First-principles data

r²SCAN predicts that monoclinic SrPb3Ge2Se8 (space group C2) has a ΔH_mix relative to Sr2GeSe4 (Ama2) and Pb2GeSe4 (Ama2) of -6.354 meV per atom. HSE06 predicts that the (110) surface of ZrCoNiZn (space group F-43m) (8.5 Å film) has a theoretical VBM–CBM gap of 0.00 eV.